Calculated properties

## substitutional silicon (Si_In) near the interface in an amorphous HfO$_{2}$-on-In$_{2}$O$_{3}$ stack, both layers amorphous, 3.1 angstroms inside the In$_{2}$O$_{3}$ (amorphous) from interface 1
HISS results
remark: one site in one model; shallow levels aren't counted; includes a wider rearrangement of the stack
stable charge state at the VBM of amorphous In$_{2}$O$_{3}$: 3 e
thermodynamically stable charge state for E$_{F}$ at the a-In$_{2}$O$_{3}$ CBM: 1 e